{"compound": "Mn₉SiGe₂", "space_group": "P3̄m1, No. 164", "method": "PBEsol", "calculated electronic band gap [eV]": 0.00}
{"compound": "FePtMn₂Ni₄", "space_group": "Amm2, No. 38", "method": "PBEsol", "remark": "doubtful: the cell and its end members may not have kept one structure", "energy relative to the composition-weighted average of FePtNi₆ and FePtMn₆ in their P6̄m2 forms [meV per atom]": 17.94}
{"compound": "KAg₃Te₂", "space_group": "C2/m, No. 12", "system": "(110) surface plane, slab thickness = 4.3 Å", "method": "PBEsol+D3(BJ)", "E_vac − E_CBM [eV]": 2.42}
{"compound": "BaMgAg₂In", "space_group": "I4̄m2, No. 119", "system": "(100) surface plane, slab thickness = 6.8 Å", "method": "HSE06", "remark": "doubtful: it includes the strain energy of another functional's geometry", "surface formation energy [J m-2]": 0.62}